{"formula": "Mg4PoSe3", "sg": "C2/m", "xc": "DFT (r2SCAN)", "formation energy [eV per atom]": -1.23}
{"formula": "Al6AsP5", "sg": "C2", "xc": "r2SCAN+rVV10", "formation energy [eV per atom]": -0.71}
{"formula": "Be4ZrN4", "sg": "C2/c", "xc": "DFT (r2SCAN)", "density [g/cm^3]": 3.89, "energy above the lowest-energy combination of other phases [meV/atom]": 112, "atomisation energy per atom [eV per atom]": 5.71}
{"formula": "Hf2CN", "sg": "I41/amd", "case": "(001) surface", "xc": "DFT (r2SCAN)", "γ_surf [J/m²]": 1.80}
{"formula": "Ti4WC4N", "sg": "Cmcm", "xc": "DFT (r2SCAN)", "atomic volume [Å3/atom]": 10.0}
{"formula": "niobium(V) oxide", "sg": "C2/m", "case": "compare: structure", "xc": "PBEsol against the same structure relaxed again", "E − E_ref (PBEsol, ref: lower-energy structure in the trial report) [meV/atom]": 26}
{"formula": "RbAcTe2", "sg": "R-3m", "xc": "hybrid DFT (HSE06)", "atomic volume [Å3/atom]": 43.9}
{"formula": "Th3GeSi4", "sg": "Amm2", "xc": "DFT (r2SCAN)", "atomic volume [Å3/atom]": 22.2}